Calculated properties

When amorphous indium gallium zinc oxide (In:Ga:Zn = 4:2:3 in atomic ratio) with interstitial chlorine (mean across sites, E_F at CBM, reservoir ½Cl2) is calculated with HISS (remark: a learned potential made the glass; not checked against measurements), the E_form, charge state -1 is -1.28 eV.